At the harmonic transition-state theory on rev-vdW-DF2 level, the reaction Ti(CH3CH(CH3)O)3(NH2)* → Ti(CH3CH(CH3)O)3* + NH2* on N/Ti-terminated TiN(100) (remark: this method missed its lab check on barriers) shows a 200 °C forward rate constant, log10(k/s⁻¹) of -3.5, a 300 °C forward rate constant, log10(k/s⁻¹) of -0.4, a 400 °C forward rate constant, log10(k/s⁻¹) of 1.8 and a log10 k_b (s⁻¹ per site, unit coverages) at 300 °C of 10.4. According to rev-vdW-DF2, surface-bound Pt(PF3)4 on PtSi (011) in the b < a < c axis setting, Si-terminated has a d_Pt–P of the adsorbed species of 2.25 Å and a d_F–P of the adsorbed species of 1.58 Å. According to PBE0-D3(BJ)/SMD//B3LYP-D4 with no outer waters, the aqueous conversion of [Al(C2H6O2)(H2O)5]³⁺ (octahedral, singlet, ligand bound by 1 alcohol OH, protonated at alcohol O and coordinated alcohol O) to [Al(C2H6O2)(H2O)4]³⁺ (octahedral, singlet, ligand bound by 2 alcohol OH, protonated at coordinated alcohol O ×2) (balanced by liquid water; ligand, in any protonation state: ethylene glycol) (remark: not checked against measurements) has a standard ΔG at 25 °C of 10.9 kJ mol⁻¹. At the r²SCAN with HSE06 band edges level, an interstitial Al atom (Al_i) in c-boron phosphide (at the chemical-potential limit giving the lowest formation energy, Δμ(Al) = -0.79 eV (elemental reference)) (remark: a lower state may be missing; not checked against measurements) shows an energy of formation for net charge +1 with the electron chemical potential at the VBM of 7.32 eV and an energy of formation for net charge 0 with the electron chemical potential at the VBM of 9.01 eV. According to LAK on r²SCAN geometries, an O atom (bonded to 3 In and 1 Zn; 3.28 Å from the defect) at interstitial H (charge +1; as a hydroxyl; nearest metals Zn at 2.4 Å, In at 2.7 Å, In at 2.7 Å, Zn at 2.8 Å and In at 2.9 Å) in amorphous In-Zn mixed oxide with a molar In-to-Zn ratio of 2:1 (remark: such values missed their lab check; a learned potential made the glass; includes a lasting rearrangement of the glass) has a nuclear quadrupole coupling constant C_Q of ¹⁷O of 2.49 MHz. At the rev-vdW-DF2 level, N2H4(ad) on a Ru(0001) slab preloaded with 1.3 C5H4Et groups per nm² (supercell area of 1.59 nm²) (remark: this method missed its lab check on clean surfaces) shows an adsorption energy (negative values indicate binding) of -1.46 eV. At the r²SCAN+rVV10 level, an N atom (bonded to 3 C; one of 2 alike) of intact adsorbed 1,3-dimethylimidazol-2-ylidene on amorphous Al2O3 surface at a coverage of 7.2 OH per nm² (θ = 0.90 nm⁻²) (remark: one small patch, and a learned potential made the glass; the surface is metastable, as it has a lower form) shows a d_min(N–C) of 1.36 Å, a max. N-C bond distance of 1.46 Å and a perpendicular height above the outermost heavy atom of the adsorbate-free substrate of 1.3 Å. At the rev-vdW-DF2 level, W(CO)3 adsorbed on W(110) (remark: this method missed its lab check) shows a formation energy ΔE_f with respect to solid tungsten and gaseous CH4, H2O and H2 of 3.20 eV. At the r²SCAN+rVV10 level, the band of the bend of OH bonded to Si (mixed with the Si-O stretch of OH bonded to Si; motion of the slab's own bonds; the 4th highest in wavenumber of 4 such; one mode per cell) at the reacting site before the step O-H* + SiMe2(NMe2)2 → O-SiMe(NMe2)2* + CH4 on OH-terminated amorphous SiO2 (4.1 OH nm⁻²) (1.5 nm² surface cell) (remark: such values missed their lab check in r2SCAN+rVV10; one small patch, and a learned potential made the glass; less sure, as it couples to atoms that were held) shows a harmonic frequency of 832 cm^-1. According to ωB97M-V/SMD//B3LYP-D4, the aqueous oxidation of the Ge-Si bond of Ge(SiH3)F2-SiH3 (a cluster model of SiGe) by H2O2 (3 further explicit waters, etchant at 1 mol/L, multistep oxidation) (remark: this method missed its lab check) has a Gibbs free energy of the reactant complex relative to the separated reactants at 25 °C of 22.6 kJ mol⁻¹, a Gibbs energy of the first transition state relative to the separated reactants (Si-O forms, Ge-Si breaks and H transfer, 25 °C) of 52.4 kJ/mol, a free energy of the bond-cleaved intermediate (no replacement group bound) with respect to the isolated reactants at 25 °C of 29.7 kJ mol⁻¹ and a Gibbs energy of the second transition state relative to the separated reactants (Ge-O forms, O-O breaks and H transfer, 25 °C) of 74.1 kJ/mol. According to r²SCAN on HSE06 geometries, Au on Si's site next to interstitial H in diamond cubic Si in Fd-3m (charge 0, spin 1, about Cs symmetry) (remark: the ground state is unsure) has a total spin population on the Au atoms of 0.29 electrons, a total spin population on the H atoms of 0.05 electrons and a total spin population on the Si atoms of 1.67 electrons. According to LAK ΔSCF on r²SCAN geometries, an O atom (neighbours Zn at 1.87 Å (which has 3 O), Ga at 1.94 Å (5 O), In at 2.18 Å (6 O), Ga at 2.20 Å (5 O); 2.79 Å from the defect) at an O vacancy (charge +2; the missing O was bonded to 1 Ga and 2 Zn; nearest metals Zn at 2.2 Å, Zn at 2.4 Å, Ga at 2.5 Å, Ga at 2.7 Å and Ga at 2.7 Å) in amorphous InGaZnO4 quenched at 270 K/ps (remark: not checked against measurements; a learned potential made the glass; includes a lasting rearrangement of the glass; without the cell's charged background, about 0.2 eV higher per unit of positive charge) has an oxygen 1s core-level binding energy minus its mean value in the film without defects of 0.47 eV. At the CCSD(T)//ωB97X-D3(BJ) level, the gas-phase dissociative electron attachment e⁻ + SnMe(vinyl) → SnMe⁻ + C2H3 (remark: not checked against measurements) shows a minimum energy thermochemically required for the reaction at 0 K of 1.87 eV. At the transition-state theory on r²SCAN+rVV10 level, the reaction O-H* + (O)2Hf(NEtMe)2* → (O)3Hf(NEtMe)* + HNEtMe (later ligand exchange; following O-H* + Hf(NEtMe)4 → O-Hf(NEtMe)3* + HNEtMe and then O-H* + O-Hf(NEtMe)3* → (O)2Hf(NEtMe)2* + HNEtMe; the grafted Hf is bonded to three O of the surface) on hydroxylated m-HfO2(-111), OH_t = 2.3 nm⁻² and OH_br = 2.3 nm⁻² (t = terminal, br = bridging) (1.31 nm² supercell) (remark: this method missed its lab check on barriers; a lower path may exist; the products lie above the transition state) shows a lg(k/s⁻¹) at 100 °C of -2.1, a lg(k/s⁻¹) at 200 °C of 1.0, a lg(k/s⁻¹) at 300 °C of 3.0 and a lg(k/s⁻¹) at 400 °C of 4.5. At the transition-state theory on r²SCAN+rVV10 level, the reaction WCl4* + H2 → WHCl3* + HCl on a-Si3N4 (4.3 NH2/nm², 4.3 NH/nm²) after the reaction N-H* + WCl5 → N-WCl4* + HCl (1.16 nm² surface unit cell, gas-phase pressure of 10 Pa) (remark: not checked against measurements; its edge-sharing tetrahedra may be unusually reactive; one patch of a glass that a learned potential made; the slab has a lower form) shows an Arrhenius activation energy referenced to the adsorbed state at 250 °C of 1.20 eV, a log10(A / s⁻¹) for the reaction from the adsorbed state at 250 °C of 10.5, a log10 of the rate constant from the adsorbed state in s⁻¹ at 250 °C of -1.1, a lg(k_rev/s⁻¹), T = 250 °C of 8.4, an Arrhenius activation energy for desorption of the gaseous product at 250 °C of 0.43 eV and a log10(A_des / s⁻¹) for the gaseous product at 250 °C of 15.1. At the ωB97X-D3(BJ) level, the activated complex of the gas-phase reaction in which SiH4 silylates HfF4 to yield Hf(SiH3)F3 and HF (singlet pathway) shows an absolute value of the imaginary frequency of 410 cm^-1 and a sum of Hirshfeld charges on the atoms of the first reactant of -0.05 e. According to DFT-PBEsol, the A step (close-packed, with a square microfacet) on the (111) surface of NiSi2 (fluorite structure, unreconstructed, terrace ending in a whole Si-Ni-Si layer, one layer high, from the vicinal (113) surface with terraces 5.5 Å wide, third lowest-energy edge termination in PBEsol at midway chemical potentials, whose least coordinated atom is Ni with 4 neighbours, with 1 fewer Si atom per period than the crystal and its terraces would have) has a drop in ledge energy per repeat length on geometry optimization of 183 meV, an excess broken bonds over the flat terrace per repeat unit of the step edge (bond length ≤ 2.80 Å) of 2.67, a periodicity L along the step direction of 3.81 Å and a ledge height of 3.11 Å. At the HSE06 ΔSCF on r²SCAN geometries level, an O atom (of a hydroxyl; neighbours In at 2.20 Å (which has 5 O), In at 2.25 Å (5 O); H at 0.972 Å; 0.97 Å from the defect) at an O vacancy holding two H (charge +2; as one H on metal and a hydroxyl; the missing O was bonded to 4 In; nearest metals In at 2.1 Å, In at 2.3 Å, In at 2.6 Å, In at 2.6 Å and In at 3.3 Å) in non-crystalline In–Ga–Zn oxide with [In]:[Ga]:[Zn] = 4:2:3 (remark: a learned potential made the glass; without the cell's charged background, about 0.2 eV higher per unit of positive charge) shows an oxygen 1s core-level binding energy minus its mean value in the film without defects of 1.72 eV. At the ωB97X-D3(BJ) level, the reactant complex of the gas-phase abstraction Ru(dmpd)2 + CH3 → Ru(CH3C(CH2)CHC(CH2)CH2)(dmpd) + CH4 (doublet; dmpd: 2,4-dimethylpentadienyl) shows a C–H distance (bond broken in the reaction) of 1.10 Å, a C-H Mayer bond order (bond broken by the reaction) of 0.95, a r(C–H) for the bond made in the reaction of 4.44 Å and a C-H MBO (bond formed on reaction) of 0.00. According to PBEsol on r²SCAN+rVV10 geometries, anatase-type TiO2 containing 1 oxygen vacancy and 2 Ti-site B for every 16 formula units (energetically most favorable arrangement found, stress-free (P-1), referred to the ideal anatase cell with a ≤ b) (remark: this method missed its lab check) has an optical dielectric constant along the a axis of 6.01, a high-frequency dielectric constant along b of 5.69 and a high-frequency relative permittivity parallel to the c axis of 5.54. At the harmonic transition-state theory on optB88-vdW//rev-vdW-DF2 level, SiIOH* → SiOH* + I* on the Si-terminated tetragonal WSi2(112) surface (remark: the same calculation in rev-vdW-DF2 missed its lab check on barriers) shows a 200 °C forward rate constant, log10(k/s⁻¹) of 11.3, a 300 °C forward rate constant, log10(k/s⁻¹) of 11.5 and a 400 °C forward rate constant, log10(k/s⁻¹) of 11.7. At the r²SCAN+rVV10 + transition-state theory with a kT/h prefactor level, a regular Si-O bond near the interface of Al2O3 on Si(001) (0.0 Å into the Si from interface 1, the upper (001) face of Si against Al2O3, total charge 0, reaction: Si-O + H2O → Si-OH + H-O) (remark: one path at one site in one model; the bonds that change differ from those named; not checked against measurements) shows a log10(k_forward [s⁻¹]), ZPE included, at 125 °C of -13.4, a log10(k_forward [s⁻¹]), ZPE included, at 400 °C of -2.4, a base-10 logarithm of the reverse rate constant (s⁻¹) including zero-point energy at 125 °C of 2.6 and a base-10 logarithm of the reverse rate constant (s⁻¹) including zero-point energy at 400 °C of 7.1. According to rev-vdW-DF2, SiFI adsorbed on Si/Ti-terminated C54-TiSi2(131) (axes a < b < c) (remark: this method missed its lab check; some starts fell apart, so it may be short-lived) has a formation energy w.r.t. HF(g) + SiH4(g) + HI(g) + H2(g) of -3.78 eV. According to DD-PBE0 on HSE06 geometries, a Ga vacancy (V_Ga) in beta-gallium oxide in C2/m, No. 12 (charge 0, spin 1/2, on the Ga site with 4 O at a mean 1.84 Å, about C1 symmetry, nucleus: Ga with 5 O at 1.88 to 2.10 Å, 3.79 Å from the atom with the most spin) (remark: this charge is never the stable one) has a ⁶⁹Ga nuclear quadrupole coupling eQV_zz/h of 29.4 MHz and a local spin population from Voronoi analysis of 0.002 electrons.